Simulation summary

Within r²SCAN+rVV10, Hf adatom on a free-standing 1H-MoS2 monolayer with two neighbouring V_S2 column vacancies, top and bottom S missing in each (transition state for permeation through the layer) is found to have a deformation energy of the sheet of 2.78 eV.
Within BEEF-vdW on rescaled rev-vdW-DF2 geometries, one Mo atom filling a single Nb vacancy 4.1 Å beneath the Si-terminated (10-12) facet of NbSi2 (remark: the same calculation in rev-vdW-DF2 missed its lab check on pure metals) is found to have a substitution energy (Mo taken from solid Mo, Nb returned to solid Nb) of 0.30 eV.
Within ωB97X-D3(BJ), gaseous BMeF2 (name: difluoro(methyl)borane) is found to have a Hirshfeld charge on the B atom of 0.33 e, a Hirshfeld charge on the methyl ligand of -0.03 e and a Hirshfeld charge on each F atom of -0.15 e.
Within harmonic transition-state theory on r²SCAN+rVV10//rev-vdW-DF2, the reaction Mo((CH3)3CN)* → Mo(CH3C(CH2)(CH3)N)* + H* on Si-terminated Mo5Si3(110) (remark: the same calculation in rev-vdW-DF2 missed its lab check on barriers) is found to have a log10 of the forward rate constant in s⁻¹ (200 °C) of -9.0, a log10 of the forward rate constant in s⁻¹ (300 °C) of -5.2, a log10 of the forward rate constant in s⁻¹ (400 °C) of -2.6 and a log10 of the backward rate constant in s⁻¹ (300 °C, per site at unit coverages) of -5.6.
the interstitially O-doped Σ5 (210)[001] symmetric tilt GB in CsCl-type RuAl (solute coverage 0.84 atoms/nm²) was studied in LAK + Landauer transport (remark: the same calculation in r2SCAN missed its lab check on pure metals' clean boundaries; may not be converged), where its specific resistance added to the clean boundary's equals -0.010 fΩ m², its specific resistance equals 1.94 fΩ m², its mean electron reflection probability equals 72.1 % and its Landauer conductance per area equals 0.3711 ×10¹⁵ S/m².
Within RPBE//r²SCAN+rVV10, the removal of one surface atom as NH3(g) on β-Si3N4(0001) (F: 6.0 nm⁻², NH: 6.0 nm⁻²) plus 2.7 adsorbed HF per nm² (periodic surface cell, 1.50 nm² in area) (remark: not checked against measurements; a rebuilt layer, which a real surface needn't reach; an upper bound) is found to have a removal energy (at the easiest site found, with any ligands taken from the surface) of 5.72 eV.
Within scalar-relativistic Hartree-Fock, the N + Lu system (two neutral atoms in free space) (zero of energy at infinitely separated atoms, lowest electronic state obtained) (remark: not checked against measurements) is found to have an interaction energy (0.5 Å apart) of 743.1 eV, an interaction energy (0.6 Å apart) of 411.2 eV, an interaction energy (0.7 Å apart) of 232.8 eV, an interaction energy (0.8 Å apart) of 132.4 eV, an interaction energy (0.9 Å apart) of 76.03 eV and an interaction energy (1 Å apart) of 44.00 eV.
Within ωB97X-D3(BJ), gaseous Ti(CF3)Cl3⁺ (doublet, rearranged, cation of: trichloro(trifluoromethyl)titanium) is found to have a Hirshfeld charge on the Ti atom of 0.54 e, a least positive Hirshfeld charge on one Cl atom of 0.01 e, a most positive Hirshfeld charge on one Cl atom of 0.12 e, a Hirshfeld spin population on the Ti atom of 0.01, a lowest Hirshfeld spin population on one Cl atom of 0.00 and a highest Hirshfeld spin population on one Cl atom of 0.51.